Computed values

| crystal | symmetry | system | functional | remark | result |
|---|---|---|---|---|---|
| orthorhombic ScSi | Cmcm, orthorhombic | exchange of a host Si atom with a neighboring Si vacancy, jump vector (-1, 0, 0) in fractional coordinates, jump length 3.99 Å | r2SCAN + a wind-force scattering model | this method missed its lab check; not relaxed in its magnetic state; its sign is often wrong in transition metals | electromigration wind-force coefficient K, Z*_wind × ρ, with j parallel to the jump vector (negative = force in the direction of electron flow) -210 micro-ohm cm |
| hexagonal Ru | P63/mmc, hexagonal | Mn solute–vacancy exchange jump into a neighboring Ru site, jump vector (1, 1, 0) in fractional coordinates, jump length 2.7 Å | RPBE + a wind-force scattering model | the same calculation in r2SCAN missed its lab check; the calculated sign isn't robust; its sign is often wrong in transition metals | electromigration wind-force coefficient K, Z*_wind × ρ, with j parallel to the jump vector (negative = force in the direction of electron flow) 17 micro-ohm cm |
| tetragonal Al3Os2 | I4/mmm, tetragonal | exchange of a host Al atom with a neighboring Al vacancy, Al vacancy-mediated jump 2a→4e of the atom, jump length 2.78 Å, Δ(x, y, z) = (0, 0, 0.2) in units of the lattice vectors | r2SCAN + a wind-force scattering model | this method missed its lab check; its sign is often wrong in transition metals | electromigration wind-force coefficient K, Z*_wind × ρ, with j parallel to the jump vector (negative = force in the direction of electron flow) -118 micro-ohm cm |
| Mo3Al | Pm-3n | jump of one host Al atom into a neighboring Al vacancy, 4.28 Å jump with fractional vector 0.5, 0.5, 0.5 | PBEsol + a wind-force scattering model | the same calculation in r2SCAN missed its lab check; the scattering model may not suit this case; its sign is often wrong in transition metals | electromigration wind-force coefficient K, Z*_wind × ρ, with j parallel to the jump vector (negative = force in the direction of electron flow) 129 micro-ohm cm |
| orthorhombic YSi | Cmcm, orthorhombic | exchange of a host Si atom with a neighboring Si vacancy, jump vector (0, 0, -1) in fractional coordinates, jump length 3.84 Å | PBEsol + a wind-force scattering model | the same calculation in r2SCAN missed its lab check; not relaxed in its magnetic state; its sign is often wrong in transition metals | electromigration wind-force coefficient K, Z*_wind × ρ, with j parallel to the jump vector (negative = force in the direction of electron flow) -104 micro-ohm cm |
| cubic Nb | Im-3m, cubic | exchange of a host Nb atom with a neighboring Nb vacancy, jump vector (0.5, 0.5, 0.5) in fractional coordinates, jump length 2.86 Å | PBEsol + a wind-force scattering model | the same calculation in r2SCAN missed its lab check; its sign is often wrong in transition metals | electromigration wind-force coefficient K, Z*_wind × ρ, with j parallel to the jump vector (negative = force in the direction of electron flow) 114 micro-ohm cm |
| orthorhombic HfSi | Pnma, orthorhombic | exchange of a host Hf atom with a neighboring Hf vacancy, jump vector (-0.35, 0.5, 0.25) in fractional coordinates, jump length 3.33 Å | PBEsol + a wind-force scattering model | the same calculation in r2SCAN missed its lab check; its sign is often wrong in transition metals | electromigration wind-force coefficient K, Z*_wind × ρ, with j parallel to the jump vector (negative = force in the direction of electron flow) -67 micro-ohm cm |
| orthorhombic Ni2Si | Pnma, orthorhombic | exchange of a host Ni atom with a neighboring Ni vacancy, Ni(4c) → Ni(4c), d = 2.61 Å, jump vector (0.37, 0, 0.27) in units of a, b, c, nearest neighbor Si at 2.32 Å from the initial site and 2.29 Å from the final site | PBEsol + a wind-force scattering model | the same calculation in r2SCAN missed its lab check; its sign is often wrong in transition metals | electromigration wind-force coefficient K, Z*_wind × ρ, with j parallel to the jump vector (negative = force in the direction of electron flow) -79 micro-ohm cm |
| orthorhombic LuSi | Cmcm, orthorhombic | exchange of a host Lu atom with a neighboring Lu vacancy, jump vector (0, -0.28, -0.5) in fractional coordinates, jump length 3.43 Å | r2SCAN + a wind-force scattering model | this method missed its lab check; its sign is often wrong in transition metals | electromigration wind-force coefficient K, Z*_wind × ρ, with j parallel to the jump vector (negative = force in the direction of electron flow) -113 micro-ohm cm; wind-force coefficient for electromigration, K = ρZ*_wind, with j ∥ b (negative = force in the direction of electron flow) -209 micro-ohm cm; K (= ρ·Z_wind, j ∥ c, negative along the electron flow) 112 micro-ohm cm |
| tetragonal MoSi2 | I4/mmm, tetragonal | exchange of a host Si atom with a neighboring Si vacancy, jump vector (0, 0, 0.33) in fractional coordinates, jump length 2.58 Å | RPBE + a wind-force scattering model | the same calculation in r2SCAN missed its lab check; the scattering model may not suit this case; may be far off, as the crystal has few carriers; its sign is often wrong in transition metals | electromigration wind-force coefficient K, Z*_wind × ρ, with j parallel to the jump vector (negative = force in the direction of electron flow) 32 micro-ohm cm |
| Ta2Si | I4/mcm | jump of one host Si atom into a neighboring Si vacancy, 2.53 Å jump with fractional vector 0, 0, 0.5 | r2SCAN + a wind-force scattering model | this method missed its lab check; the calculated sign isn't robust; its sign is often wrong in transition metals | electromigration wind-force coefficient K, Z*_wind × ρ, with j parallel to the jump vector (negative = force in the direction of electron flow) 1 micro-ohm cm |
| Mo5Si3 | I4/mcm | jump of one host Mo atom into a neighboring Mo vacancy, 2.72 Å jump with fractional vector 0.2, -0.2, 0, from the 16k Mo site to an equivalent one | RPBE + a wind-force scattering model | the same calculation in r2SCAN missed its lab check; the calculated sign isn't robust; its sign is often wrong in transition metals | electromigration wind-force coefficient K, Z*_wind × ρ, with j parallel to the jump vector (negative = force in the direction of electron flow) 4 micro-ohm cm |
| cubic Ag | Fm-3m, cubic | Pt solute–vacancy exchange jump into a neighboring Ag site, jump vector (0, 0.5, 0.5) in fractional coordinates, jump length 2.9 Å | LAK + a wind-force scattering model | the same calculation in r2SCAN missed its lab check | electromigration wind-force coefficient K, Z*_wind × ρ, with j parallel to the jump vector (negative = force in the direction of electron flow) -243 micro-ohm cm |
| cubic W | Im-3m, cubic | Nb solute–vacancy exchange jump into a neighboring W site, jump vector (0.5, 0.5, 0.5) in fractional coordinates, jump length 2.74 Å | RPBE + a wind-force scattering model | the same calculation in r2SCAN missed its lab check; the calculated sign isn't robust; its sign is often wrong in transition metals | electromigration wind-force coefficient K, Z*_wind × ρ, with j parallel to the jump vector (negative = force in the direction of electron flow) 43 micro-ohm cm |
| orthorhombic Ru2Si | Pnma, orthorhombic | exchange of a host Ru atom with a neighboring Ru vacancy, Ru(4c) → Ru(4c), d = 2.73 Å, jump vector (0.15, 0, -0.35) in units of a, b, c, nearest neighbor Si at 2.45 Å from the initial site and 2.44 Å from the final site | LAK + a wind-force scattering model | the same calculation in r2SCAN missed its lab check; the calculated sign isn't robust; its sign is often wrong in transition metals | electromigration wind-force coefficient K, Z*_wind × ρ, with j parallel to the jump vector (negative = force in the direction of electron flow) -65 micro-ohm cm |
| hexagonal YAl3 | P63/mmc, hexagonal | exchange of a host Y atom with a neighboring Y vacancy, jump vector (0.33, 0.67, 0.5) in fractional coordinates, jump length 4.29 Å | r2SCAN + a wind-force scattering model | this method missed its lab check; may depend on the cell's size; its sign is often wrong in transition metals | electromigration wind-force coefficient K, Z*_wind × ρ, with j parallel to the jump vector (negative = force in the direction of electron flow) -259 micro-ohm cm; K (= ρ·Z_wind, j ∥ c, negative along the electron flow) -252 micro-ohm cm; wind-force coefficient K, product of the wind effective valence and the resistivity, with current normal to the c axis (negative = pushed with the electron flow) -262 micro-ohm cm |
| orthorhombic ZrSi | Cmcm, orthorhombic | exchange of a host Si atom with a neighboring Si vacancy, jump vector (-1, 0, 0) in fractional coordinates, jump length 3.77 Å | PBEsol + a wind-force scattering model | the same calculation in r2SCAN missed its lab check; its sign is often wrong in transition metals | electromigration wind-force coefficient K, Z*_wind × ρ, with j parallel to the jump vector (negative = force in the direction of electron flow) 64 micro-ohm cm |
| tetragonal ZrAl3 | I4/mmm, tetragonal | exchange of a host Al atom with a neighboring Al vacancy, 2.83 Å hop within the 4d Al sublattice, along (-0.5, -0.5, 0) in crystal coordinates, Al3Zr-type (D0_23) structure | r2SCAN + a wind-force scattering model | this method missed its lab check; its sign is often wrong in transition metals | electromigration wind-force coefficient K, Z*_wind × ρ, with j parallel to the jump vector (negative = force in the direction of electron flow) -49 micro-ohm cm |
| Pt2Al3 | P-3m1 | jump of one host Pt atom into a neighboring Pt vacancy, 4.21 Å jump with fractional vector 1, 1, 0 | r2SCAN + a wind-force scattering model | this method missed its lab check; its sign is often wrong in transition metals; the jump passes through an intermediate minimum | electromigration wind-force coefficient K, Z*_wind × ρ, with j parallel to the jump vector (negative = force in the direction of electron flow) -488 micro-ohm cm |
| orthorhombic CaSi | Cmcm, orthorhombic | exchange of a host Ca atom with a neighboring Ca vacancy, jump vector (0, 0.28, -0.5) in fractional coordinates, jump length 3.55 Å | LAK + a wind-force scattering model | the same calculation in r2SCAN missed its lab check; the calculated sign isn't robust | electromigration wind-force coefficient K, Z*_wind × ρ, with j parallel to the jump vector (negative = force in the direction of electron flow) 95 micro-ohm cm |
| orthorhombic Al3Ni5 | Cmmm, orthorhombic | exchange of a host Al atom with a neighboring Al vacancy, Al initial site 2b, final site 4j, hop length 2.78 Å, Δr = (0, -0.28, 0.5) in crystal coordinates, a < b setting | r2SCAN + a wind-force scattering model | this method missed its lab check; the calculated sign isn't robust; its sign is often wrong in transition metals | electromigration wind-force coefficient K, Z*_wind × ρ, with j parallel to the jump vector (negative = force in the direction of electron flow) 22 micro-ohm cm; wind-force coefficient for electromigration, K = ρZ*_wind, with j ∥ b (negative = force in the direction of electron flow) 17 micro-ohm cm; K (= ρ·Z_wind, j ∥ c, negative along the electron flow) 27 micro-ohm cm |
| tetragonal Pt2Si | I4/mmm, tetragonal | exchange of a host Pt atom with a neighboring Pt vacancy, jump vector (-0.5, 0.5, 0) in fractional coordinates, jump length 2.79 Å | PBEsol + a wind-force scattering model | the same calculation in r2SCAN missed its lab check; the scattering model may not suit this case; its sign is often wrong in transition metals; the jump passes through an intermediate minimum | electromigration wind-force coefficient K, Z*_wind × ρ, with j parallel to the jump vector (negative = force in the direction of electron flow) -124 micro-ohm cm |
| cubic Rh | Fm-3m, cubic | Ag solute–vacancy exchange jump into a neighboring Rh site, jump vector (0, 0.5, 0.5) in fractional coordinates, jump length 2.69 Å | r2SCAN + a wind-force scattering model | this method missed its lab check; the calculated sign isn't robust; its sign is often wrong in transition metals | electromigration wind-force coefficient K, Z*_wind × ρ, with j parallel to the jump vector (negative = force in the direction of electron flow) 0.000 micro-ohm cm |
| cubic Mo | Im-3m, cubic | Sb solute–vacancy exchange jump into a neighboring Mo site, jump vector (0.5, 0.5, 0.5) in fractional coordinates, jump length 2.73 Å | PBEsol + a wind-force scattering model | the same calculation in r2SCAN missed its lab check; its sign is often wrong in transition metals | electromigration wind-force coefficient K, Z*_wind × ρ, with j parallel to the jump vector (negative = force in the direction of electron flow) 75 micro-ohm cm |